Compound & Symmetry & System & Method & Theoretical minimum vertical band gap [eV] \\
\hline
trigonal Zn$_{3}$Hg$_{2}$Cd$_{3}$S$_{8}$ & P3m1, #156 & -0.5% [0001] uniaxial strain & hybrid DFT (HSE06) & 1.628 \\
rhombohedral BaBiO3 & R-3 & - & SCAN+rVV10 & 1.209 \\